Formula & Space group & System & Functional & Remark & Result & measured \\
\hline
chromium ditelluride & - & freestanding sheet & hybrid DFT (HSE06) & not the ground state; doubtful: this k-mesh is coarse for a metal & vacuum work function 5.88 eV & - \\
stannite ZnCu$_2$GeTe$_4$ & - & +1% biaxial strain in the (100) plane & DFT (r2SCAN) & - & strain energy 1.157 meV per atom; mean in-plane stress (negative in compression) 0.712 GPa & - \\
C & R-3 & - & DFT (PBE) & - & calculated minimum vertical band gap 4.859 eV & C (diamond, Fd-3m): smallest direct gap 7.4 eV (300 K) \\
YGd$_2$O$_2$ & #139 & - & DFT (PBE) & - & density of states within about 0.2 eV of the Fermi energy 1.024 states/eV per atom; spin polarization ratio near the Fermi energy -23.94 %; maximum spin magnetic moment on a single atom 6.886 μB & - \\